Compound	Functional	Result
insertion reaction WCl5 + SiF2 → W(SiClF2)Cl4 in the gas phase	ωB97X-D3(BJ)	Hirshfeld charge at the W center of the product 0.37 e; Hirshfeld charge at the Si center of the product 0.39 e
the gas-phase addition WOCl4 + N2H4 → W(NH2NH)(OH)Cl4	ωB97X-D3(BJ)	Hirshfeld charge at the W center of the product 0.59 e